DFT results

With r2SCAN, we obtain for the (0001) surface of gold aluminum oxide Au2Al3O6 (space group P-62m) a work function Φ of 5.8 eV. With r2SCAN, we obtain for a (411)-oriented intermetallic Zr4TiAgIn2 surface (space group I4/mcm) a work function Φ of 3.9 eV.